Simulation summary

compound, case, functional, remark, "log10 of the rate in s⁻¹ at which a free site reacts over the barrier with the gas at 1 Torr, 25 °C", "log10 of the rate in s⁻¹ at which a free site reacts over the barrier with the gas at 1 Torr, 250 °C", "log10 of the rate in s⁻¹ at which a free site reacts over the barrier with the gas at 1 Torr, 600 °C"
(111) surface of silicon with one H atop every top-layer Si atom, "etch step (*Si)3SiH + HF(g) → (*Si)3SiF + H2(g) (HF replacing H), surface area of 1.15 nm² per cell", transition-state theory on RPBE//r2SCAN+rVV10, r2SCAN+rVV10 missed its lab check on barriers, -20.5, -10.2, -4.7